Calculated properties

crystal  system  functional  remark  ¹⁷O C_Q [MHz]  EFG tensor asymmetry
a-InGaZnO4 (low density, 4.75 g/cc)  O atom (bonded to 2 Ga and 1 Zn; 3.54 Å from the defect) at interstitial H (charge -1; as a hydroxyl; nearest metals Zn at 2.5 Å, In at 2.8 Å, Ga at 2.9 Å, In at 2.9 Å and Ga at 3.5 Å)  r²SCAN  such values missed their lab check; a learned potential made the glass; it may ionize in a larger cell; metals trap two of the electrons, and in HSE06 such forms are almost never as stable as charge +1; includes a lasting rearrangement of the glass  5.91  0.39